Simulation summary

compound; space group; functional; DOS within ~0.4 eV of E_F [states/eV per atom]
intermetallic Cr3W6Mo2; C2/m; HSEsol; 0.440